{"compound": "Te(tBu)2 adsorbed on hydroxylated α-Al2O3(0001), with 15.3 bridging OH per nm²", "system": "coverage 0.73 per nm², intact", "method": "HSE06-D3//r²SCAN+rVV10", "remark": "not checked against measurements", "adsorbate binding energy Eb (more negative = stronger binding) [eV]": -1.01}
{"compound": "Al-doped (20-21)[1-210] symmetric tilt GB in hcp Ru", "system": "one solute per 0.72 nm² of boundary area", "method": "RPBE", "remark": "only its sign in r2SCAN was checked against measurements", "Rice-Wang embrittlement energy per solute atom, signed negative for embrittlers and positive for cohesion enhancers, solute at its lowest-energy site on either fracture surface [eV]": -0.48}
{"compound": "gaseous SnH2(OH2)", "system": "name: aquadihydridotin", "method": "ωB97X-D3(BJ)", "distance between the central Sn atom and a coordinating H atom [angstrom]": 1.776, "Sn–O interatomic distance [angstrom]": 2.466, "∠H–Sn–H [°]": 91, "bond angle ∠(H–Sn–O) [°]": 81}
{"compound": "solid B3N3H12 (SMILES [BH2-]1[NH2+][BH2-][NH2+][BH2-][NH2+]1)", "system": "molecular crystal, space group Pbcm, 4 formula units per primitive cell", "method": "r²SCAN+rVV10//rev-vdW-DF2", "remark": "the same calculation in rev-vdW-DF2 missed its lab check on differences between like compounds; melting and decomposition are ignored", "log10 of the 25 °C saturation vapor pressure in Pa": -5.9, "log10 of the 175 °C saturation vapor pressure in Pa": 1.0, "log10 of the 225 °C saturation vapor pressure in Pa": 2.4, "log10 of the 275 °C saturation vapor pressure in Pa": 3.5, "subl. temp. (VP = 1 mmHg) [K]": 489}
{"compound": "SiF3-SiH3 + HO2⁻ reaction in water (Si–Si bond oxidation, silicon cluster model)", "system": "3 additional explicit water molecules, 1 M etchant, stepwise oxidation", "method": "r²SCAN-D4/SMD//B3LYP-D4", "remark": "this method missed its lab check; the change with temperature is unreliable", "log10 of the Eyring rate constant per bond (s⁻¹) at 80 °C and 1 M etchant": 5.5}
{"compound": "pristine Cu(111)", "system": "reaction Mo(MeCp)(CO)2(NO) → Mo(MeCp)(CO)(NO)* + CO* (Mo(MeCp)(CO)2(NO) = dicarbonyl(methylcyclopentadienyl)(nitrosyl)molybdenum), supercell area of 0.88 nm²", "method": "optB88-vdW//r²SCAN+rVV10", "remark": "r2SCAN+rVV10 missed its lab check on barriers; a lower path may exist; the saddle may be that of another motion", "activation barrier from the adsorbed state [eV]": 0.35, "ETS − E(separated reactants) [eV]": -0.45}
{"compound": "a-InGaZnO4 (cooling rate 3 K/ps)", "system": "O atom (of a hydroxyl; neighbours Ga at 1.98 Å (which has 5 O), Ga at 2.04 Å (5 O), Zn at 2.40 Å (5 O); H at 0.963 Å; 0.96 Å from the defect) at interstitial H (charge -1; as a hydroxyl; nearest metals Ga at 2.6 Å, Ga at 2.6 Å, Zn at 3.1 Å, Zn at 3.1 Å and Zn at 3.2 Å)", "method": "HSE06 on r²SCAN geometries", "remark": "such values missed their lab check; a learned potential made the glass; metals trap two of the electrons, and in HSE06 such forms are almost never as stable as charge +1; includes a lasting rearrangement of the glass", "¹⁷O QCC (C_Q) [MHz]": -7.66, "quadrupolar asymmetry parameter ηQ": 0.52}
{"compound": "the gas-phase protolysis CuCl + CH3OH → Cu(CH3O) + HCl", "method": "collision-limit rate theory on PW6B95-D3(BJ)//ωB97X-D3(BJ)", "remark": "the same calculation in ωB97M-V missed its lab check on rates; no saddle was found, and the real rate may be far lower; the pair may be trapped as a complex", "upper bound on log10 k_HPL at 100 °C (k in cm³/molecule/s)": -27.7, "upper bound on log10 k_HPL at 200 °C (k in cm³/molecule/s)": -23.8, "upper bound on log10 k_HPL at 300 °C (k in cm³/molecule/s)": -21.2, "upper bound on log10 k_HPL at 400 °C (k in cm³/molecule/s)": -19.4}
{"compound": "germanium-doped wurtzite AlN (6.25% of the cation sites) with 2.08% compensating cation vacancies", "system": "zero stress, one Al44Ge3N48 special quasirandom structure (SQS)", "method": "r2SCAN meta-GGA", "remark": "the same calculation in r2SCAN+rVV10 missed its lab check", "ε∞ perpendicular to c": 4.25, "εzz^∞ (z ∥ c)": 4.44}
{"compound": "non-crystalline Ga-Zn oxide of metal composition Ga:Zn = 1:1", "system": "O atom (bonded to 2 Ga and 2 Zn; 2.54 Å from the defect) at interstitial H (charge -1; as H on metal; nearest metals Zn at 1.7 Å, Zn at 1.9 Å, Ga at 2.4 Å, Ga at 3.2 Å and Zn at 3.3 Å)", "method": "r2SCAN meta-GGA", "remark": "such values missed their lab check; a learned potential made the glass; usually not the lowest form at this charge", "¹⁷O QCC (C_Q) [MHz]": 2.68, "quadrupolar asymmetry parameter ηQ": 0.85}
{"compound": "gas-phase reaction MnCp(C2H4)(CO)2 → MnCp(CO)2 + C2H4", "method": "ωB97M(2)//PBE0-D3(BJ)", "remark": "this method missed its lab check; far from the other functionals; a ground state's spin is unsure", "bond dissociation enthalpy at 298 K [kJ mol⁻¹]": 235.0}
{"compound": "Ta at the Σ9 (114)[1-10] symmetric tilt grain boundary in bcc Mo", "system": "Mo-site substitution, solute areal density 1.19 nm⁻²", "method": "r2SCAN meta-GGA", "minimum Ta-Mo distance [angstrom]": 2.72, "Ta solute Bader net charge [e]": 0.85, "GB expansion along the plane normal, referenced to the clean GB [angstrom]": 0.01}